Calculated properties

Within HSE06 hybrid DFT, GeLuTe4 (Cmc2_1, orthorhombic) (at 1.5 GPa) is found to have a calculated band gap of 0.00 eV.

Cr2Mo4Ta3 (P-3m1, trigonal) (+2.25% [1-100] uniaxial strain, lateral dimensions fixed) was studied in r2SCAN+SOC, where its calculated band gap equals 0.00 eV.

Al6ScY2Zn6 (Fmmm, orthorhombic) (under uniaxial strain of -1.2% in the [001] direction) was studied in r2SCAN+rVV10, where its calculated band gap equals 0.00 eV.

O5Sr2Ti2 (P4/mmm, tetragonal) was studied in HSE06 hybrid DFT, where its calculated band gap equals 0.00 eV.

Within GW (G0W0 from PBE), BrCl2Cs3 (P-6m2, hexagonal) (under uniaxial strain of +0.8% in the [0001] direction) is found to have a calculated band gap of 6.87 eV.

AlN6Sc2Y3 (Pmm2, orthorhombic) was studied in GGA-PBEsol (remark: doubtful: the gap is so narrow that the bands may be crossed or inverted), where its calculated band gap equals 0.14 eV.

Cu3Mo (Pmmm, orthorhombic) was studied in optB88-vdW, where its calculated band gap equals 0.00 eV.

Within HSE06 hybrid DFT, AlCo2Zr (P4/mmm, tetragonal) (P4/mmm atomic arrangement with 33% mixed pairs) is found to have a calculated band gap of 0.00 eV.